Calculated properties

Sr2Al3Sn [R-3m]; AM05; electronic density of states near the Fermi level (within about 0.4 eV): 0.428 states/eV per atom
Mg7Sb [P-6m2], point defect Cd_Mg (site 2 of 3), 1 in 42; mBEEF; electronic density of states near the Fermi level (within about 0.4 eV): 0.349 states/eV per atom